With HSE06@PBE, we obtain for a sheet of WSSe (+2% uniaxial strain along a shortest lattice vector) an ionisation energy of 5.55 eV.

Calculations on ordered W$_{0.75}$Mo$_{0.25}$O$_{3}$ in Pmm2 (+2.4% strain along [010], no Poisson relaxation) with PET-OMAD-S (machine-learned potential) yield an energy relative to the unstrained structure of 7.834 meV atom⁻¹ and a uniaxial tensile stress (negative in compression) of 7.449 GPa.

Calculations on Mn$_{2}$IrCu in Pmmm with PBE yield a net magnetic moment μ of 0.00 μ_B/atom.

With r²SCAN, we obtain for Li$_{2}$ZnFeF$_{7}$ in Ima2 a largest on-site spin moment of 4.290 Bohr magnetons.

Calculations on CsSe2O6 in R-3m (on the lattice of CsTe2O6) with LDA yield a calculated bandgap of 0.00 eV.

Calculations on AgAlTe$_{2}$ in P$\bar{3}$m1 (biaxial ε$_{∥}$ = +3%, (0001) plane) with PET-OMat-S (machine-learned potential) (remark: without LO-TO splitting) yield a highest-frequency Γ mode without LO–TO splitting of 255 cm⁻¹.

With rev-vdW-DF2, we obtain for WSnMo$_{2}$Te$_{8}$ in P3m1 a density of states N(E) averaged over approximately E$_{F}$ ± 0.4 eV of 0.241 states/eV per atom.

Calculations on Zn$_{2}$HfGeO$_{6}$ in R3 with WC yield a m$_{e}$* of 0.30 m₀.

With mBJ, we obtain for CuCrO$_{2}$ in C2/m (biaxial ε$_{∥}$ = +1%, (001) plane) a net magnetic moment μ of 0.00 μ_B/atom.

With HSE06, we obtain for K$_{2}$NiF$_{6}$ in Fm$\bar{3}$m a calculated smallest valence-to-conduction band gap at the same k-point of 4.160 eV.

With LDA, we obtain for MoSeTe in P$\bar{6}$m2 a calculated smallest valence-to-conduction band gap at the same k-point of 0.642 eV.

With r²SCAN, we obtain for MgZn$_{4}$CdO$_{6}$ in P3m1 (biaxial ε$_{∥}$ = +1.6%, (0001) plane) a calculated bandgap of 0.79 eV.